| Formula | Space group | System | Theory | Remark | Result |
|---|---|---|---|---|---|
| Ge2Si | P21 | neutral germanium vacancy (V_{Ge}) (site 4 of 4), 24 atoms/cell | r2SCAN | - | mean radial shift ⟨Δr⟩ of the defect's first neighbours (negative if inward) 0.145 Å; maximum atomic displacement in the host lattice 0.698 Å |
| LaAuBi | P63/mmc | In substituting for Au, 1 in 12 | PBEsol | - | energy of substitution 1.30 eV |
| GaAlAs2 | P-3m1 | - | HSE06 | - | electronic density of states near the Fermi level (within about 0.2 eV) 0.273 states/eV per atom; average electron speed at the Fermi level 7.459 10⁵ m/s |
| CaTaGe | P4/nmm | (101) surface, 10.8 Å film | LDA | doubtful: it includes the strain energy of another functional's geometry | E_surf 1.83 J/m² |
| GeSiC | Cm | (010)-oriented surface, 6.6 Å thick | HSE06 | - | electronic density of states near the Fermi level (within about 0.2 eV) 0.234 states/eV per atom |
| bixbyite Y2O3 | - | cadmium incorporated on the yttrium sublattice (Cd_{Y}) (site 1 of 2), on 1 of 16 sublattice sites | PBEsol | - | energy of substitution 8.23 eV |
| SmAu2Si2 | I4/mmm | (100) surface, 4.3 Å film | PBEsol+U+SOC | - | net spin moment 1.23 μB/atom |
| Ca6Sn2NF | Fm-3m | - | LDA | - | mean atomic volume 21.7 Å3/atom |